Calculated properties

1. copper(I) tetracyanoborate (space group #215): DFT (LDA) computed Eg^dir 3.402 eV
2. Ba₂CoLiN (space group #123), on the lattice of Ba2CoAgN: r²SCAN+rVV10 mean density of states in a window of roughly ±0.2 eV centred on EF 0.503 states/eV per atom, largest atomic spin magnetic moment 0.000 Bohr magnetons
3. chromium diphosphide (space group #194): MS2 ΔEf -0.20 eV per atom
4. WSe3 (space group P4/mbm): SevenNet-0 (machine-learned potential) (remark: doubtful: it includes the strain energy of another functional's geometry) ΔEf -0.05 eV per atom
5. C11b AlCr₂, at 4 GPa: DFT (r2SCAN) ΔV/V -1.914 %
6. Cs₂RbS₂Se₂Ta (space group #42): hybrid DFT (HSE06) unit-cell parameter a 10.87 Å, lattice constant b 13.39 Å, unit cell dimension c 8.508 Å, theoretical density 4.048 g/cc, avg. NN distance rNN 2.753 Å
7. LiIrSi2O6 (space group R3): MACE-MPA-0 (machine-learned potential) lowest Γ-point phonon frequency excluding acoustic modes (imaginary reported as negative) 206.6 cm^-1
8. CdTe₂Zn (space group #115), +3% uniaxial strain along [110]: TASK energy at which optical absorption first reaches 10 per micrometre 3.158 eV, 589 nm reflectivity 22.48 %, 589 nm refractive index 2.802, extinction coefficient at 589 nm 0.047, 193 nm refractive index 1.884, extinction coefficient at 193 nm 1.910